First-principles data

[HISS] Lu2CdSe4 (Fd-3m): calculated Eg (HISS) = 1.92 eV, calculated smallest vertical gap relative to the band gap Eg, both from HISS = 0.00 eV
[HISS] Hf2(CN2)N2 (P-3m1): calculated Eg (HISS) = 4.09 eV, calculated smallest vertical gap relative to the band gap Eg, both from HISS = 0.35 eV
[HISS] chalcopyrite lithium aluminum telluride: calculated Eg (HISS) = 3.34 eV, calculated smallest vertical gap relative to the band gap Eg, both from HISS = 0.00 eV
[HISS] Cu2CdSiSeS3 (Cm): calculated Eg (HISS) = 2.62 eV, calculated smallest vertical gap relative to the band gap Eg, both from HISS = 0.00 eV
[HISS] Cu2CdSiSe2S2 (C2): calculated Eg (HISS) = 2.37 eV, calculated smallest vertical gap relative to the band gap Eg, both from HISS = 0.00 eV
[HISS] Pr2C2Te (C2/c) (remark: 4f levels left out): calculated Eg (HISS) = 0.00 eV
[HISS] Si (silicon): calculated Eg (HISS) = 1.42 eV, calculated smallest vertical gap relative to the band gap Eg, both from HISS = 2.28 eV; vs measured: band gap 1.12 eV (diamond structure)
[HISS] Sc4C3 (I-43d): calculated Eg (HISS) = 1.37 eV, calculated smallest vertical gap relative to the band gap Eg, both from HISS = 0.00 eV